Computed values

α-ThSi2-type LaSi2 by r2SCAN+D3(BJ) -> calculated energy gap 0.00 eV [measured: band gap 0 eV (tetragonal, a metal, no gap)]